CuNiAgIn2 (space group Cm) / hybrid DFT (HSE06) / calculated E_gap: 0.0 eV
TiNbTaC3 (titanium niobium tantalum carbide) (space group Imm2) / SevenNet-l3i5 (machine-learned potential) / Voigt–Reuss–Hill shear modulus: 178.9 GPa / Young's modulus E in the Hill approximation: 447.4 GPa / Poisson's ratio (Voigt–Reuss–Hill average): 0.251 / longitudinal sound speed in the polycrystalline material: 7.716 km/s / polycrystalline transverse sound velocity: 4.452 km/s / ΘD (elastic): 662.3 K
Li2MgCdBiSb (space group Pmm2), +1.8% [001]/[100] shear strain / r2SCANh / calculated direct gap Eg,dir: 1.204 eV
W4PdSi5 (tungsten palladium silicide) (space group P4/mmm) / PET-MAD-S 1.6 (machine-learned potential) / volume per atom: 14 Å3/atom